First-principles data

Cu$_{2}$F$_{6}$NaRb (P4/mmm) by r2SCAN → volume 12.8 Å³/atom
AsNiO$_{6}$Zn$_{2}$ (C2/c) by r²SCAN+U → volume 10.3 Å³/atom
Pd$_{8}$SbTe$_{2}$ (C2/m) by r2SCAN → volume 17.3 Å³/atom
LiBaScF6 (P-31c) by r2SCAN → volume 15.4 Å³/atom
Co$_{9}$Hf$_{2}$Sc (R$\bar{3}$m) by r2SCAN → volume 13.2 Å³/atom
HfNi$_{9}$Sn$_{2}$ (P4/mmm) by r2SCAN → volume 12.6 Å³/atom
CZn (P6$_{3}$/mmc) by r²SCAN+rVV10 → volume 13.2 Å³/atom
Ga$_{5}$PdPtSr (Imm2) by r2SCAN → volume 18.8 Å³/atom
CNNb$_{4}$ (C2/m) by r2SCAN → volume 13.9 Å³/atom
Na$_{2}$SnTe$_{4}$U (P2/m) by r²SCAN+rVV10 → volume 32.1 Å³/atom
AlRbTe$_{2}$ (I4/mcm) by r²SCAN+rVV10 → volume 33.7 Å³/atom
K$_{2}$O$_{3}$Pd (P6$_{3}$/mcm) by r2SCAN → volume 14.6 Å³/atom
Sc6ZnP2 (P-62m) by r2SCAN → volume 19.6 Å³/atom
Cd(NH3)2Br2 (C2/m) by r²SCAN+rVV10 → volume 13.3 Å³/atom
CrMo$_{2}$O$_{8}$Rb (P$\bar{3}$m1) by r²SCAN+U → volume 17.2 Å³/atom
FeGe2O4 (P4122) by r²SCAN+U → volume 11.9 Å³/atom
Ga$_{3}$MnZr$_{3}$ (C2/m) by r2SCAN → volume 18.6 Å³/atom
Cu$_{3}$Ga$_{5}$Sr$_{2}$ (Ibam) by r2SCAN → volume 19.1 Å³/atom
BiInMg (F$\bar{4}$3m) by r²SCAN+rVV10 → volume 28.9 Å³/atom
AgBr$_{5}$MnTl$_{2}$ (Cmc2$_{1}$) by r²SCAN+U+rVV10 → volume 29.1 Å³/atom
Bi$_{6}$NpO$_{12}$ (R$\bar{3}$) by r²SCAN+U → volume 16.3 Å³/atom
CsCl-type CdEu by r2SCAN → volume 29.8 Å³/atom
NSe$_{3}$Te$_{4}$Y$_{8}$ (R$\bar{3}$m) by r²SCAN+rVV10 → volume 25.1 Å³/atom
Br$_{6}$GaNa$_{2}$Tl$_{3}$ (C2/m) by r²SCAN+rVV10 → volume 31.2 Å³/atom